ThCr2Si2-type ScCo₂Si₂, relaxed using the r2SCAN functional; r²SCAN; resistivity–mean free path product for transport along a, constant-λ approximation: 17.8 ×10⁻¹⁶ Ω m²; (ρ₀λ)_c, constant mean free path: 10.5 ×10⁻¹⁶ Ω m²; ρλ product (constant mean free path, from the direction-averaged conductivity): 14.4 ×10⁻¹⁶ Ω m²
NH₂ on Ru(0001) precovered with 0.25 ML O in hcp sites, (2×2) cell, molecular adsorbate, areal density 0.99 nm⁻²; vdW-DF2 (remark: not checked against measurements); adsorption energy, negative when adsorption is favourable: -2.53 eV
clean Si(001)-2×1 with a lateral cell of four dimers, neutral Sb atom on Si's site, lateral cell area of 1.18 nm²; r²SCAN+rVV10; d_avg of the Sb–host bonds with Sb in atomic layer 6: 2.56 Å; mean length of the Sb atom's bonds to the host (in the ninth atomic layer): 2.55 Å
thermal ALD of Al3Ti on Al-terminated Al3Ti(110) from Ti(CH3)2Cp2, then AlI3, then H2, doses: 10 Pa for 2 s then 100 Pa for 10 s then 100 Pa for 10 s, with 5 s purges; a mean-field microkinetic model on rev-vdW-DF2 (worse than guessing on published processes) (remark: this model missed its lab check; the model has no sink for the precursor's carbon, so any that stays limits growth; no growth of Al3Ti, with solid TiC favoured; that may be false, as this functional puts deposition too far uphill; not yet steady); net Al gain per ALD cycle at a substrate temperature of 100 °C: 0.00 atoms/nm²; net Ti gain per ALD cycle at a substrate temperature of 100 °C: 0.00 atoms/nm²; net Al gain per ALD cycle at a substrate temperature of 200 °C: -0.0056 atoms/nm²; net Ti gain per ALD cycle at a substrate temperature of 200 °C: 0.00 atoms/nm²
Ta(NtBu)(NMe2)3 adsorbed on α-cristobalite SiO2(101) with 4.9 single silanols per nm², molecular adsorbate, areal density 0.61 nm⁻²; rev-vdW-DF2//r²SCAN+rVV10 (remark: the same calculation in r2SCAN+rVV10 missed its lab check; at best metastable, as a reacted form is lower in r2SCAN+rVV10); adsorption energy, negative when adsorption is favourable: -1.05 eV
adsorbate-free Mo(110), S atom (bonded to 4 Mo of the surface) of reacted COS (split into CO (on Mo) and S (on Mo)), surface coverage 0.89 nm⁻²; r²SCAN ΔSCF on r²SCAN+rVV10 geometries (remark: its lab check passed, but had no case like this; other products may be lower); Fermi-referenced S 2p3/2 XPS binding energy calibrated to a single measured peak: 161.61 eV
Si(CH₃)₃–CH₃ + HF (aqueous Si–C cleavage, low-k organosilicate cluster model), 1 M etchant, +3 explicit H2O, direct reaction, no adduct formed; ωB97M-V/C-PCM//B3LYP-D4 (remark: this method missed its lab check); effective activation Gibbs energy at 25 °C (maximum rise above the lowest preceding minimum, reactants included): 176.7 kJ/mol; log10 of the reaction rate per bond in 1/s from the Eyring equation at 25 °C with 1 M etchant: -18.2
polar o-phase (Pca21) HfO₂ (101) film with 8 layers of metal ions and vacuum on both sides, polar c axis, 36 Å² surface cell with 1 H₂O adsorbed per face and 1 H⁺ moved from the P+ face to the P− face; r²SCAN+rVV10 (remark: not checked against measurements); mean cation–anion bond length in cation layer 7 (numbered from the positively polarized face): 2.135 Å; mean cation–anion bond length in cation layer 8 (numbered from the positively polarized face): 2.088 Å
hydroxylated (010) surface of β-Ga₂O₃ with OH densities of 5.8 nm⁻² (terminal) and 5.8 nm⁻² (bridging), surface Ga atom (bonded to 4 O; 1.6 Å below the surface's top heavy atom; one of 4 alike); HSE06 ΔSCF on r²SCAN+rVV10 geometries (remark: its lab check passed, but had no case like this; its calibration, in a metal, may not carry over); Ga 2p3/2 core-electron binding energy (CEBE) relative to vacuum after calibration to a single measured line: 1122.65 eV
amorphous In2O3, In atom (bonded to 5 O; 2.34 Å from the defect) at an O vacancy (charge +2; the missing O was bonded to 4 In; nearest metals In at 2.2 Å, In at 2.3 Å, In at 2.3 Å, In at 2.7 Å and In at 3.6 Å); r²SCAN (remark: such values missed their lab check, which had only other elements; a learned potential made the glass; includes a lasting rearrangement of the glass); quadrupole coupling constant C_Q of ¹¹⁵In: -377 MHz; quadrupole asymmetry parameter η: 0.45
beta-Si3N4 in P63/m, Ge on Si's site, net spin 1 μB at charge -1 and 0 μB at charge -2; HISS (remark: one charge is never the lowest (negative U); it has rearranged away from the named sites); mass-weighted lattice relaxation ΔQ between the -1 and -2 charge states: 13.70 amu^½ Å; largest shift in atomic position between the relaxed -1 and -2 charge states: 1.55 Å
isolated neutral I–Re diatomic system, head-on impact, CM-frame energies, lowest electronic state obtained; scalar-relativistic MP2 (remark: not checked against measurements); distance of closest approach at 300 eV: 1.015 Å; distance of closest approach at 1000 eV: 0.757 Å; distance of closest approach at 3000 eV: 0.558 Å